First-principles data

With LAK, we obtain for the N_O substitution in the TiN(001)/amorphous HfO<sub>2</sub>/TiN(001) sandwich (8.6 Å from the electrode's outer plane at interface 1, in the amorphous HfO2, at a site bonded to 3 Hf, 8.6×10¹³ per cm²) (remark: one site in one model) a charge state at the electrode's Fermi level of -1 e, a number of Bader electrons that the electrode gains from the defect of -0.45 and a Bader charge of the N atom of -1.77 e.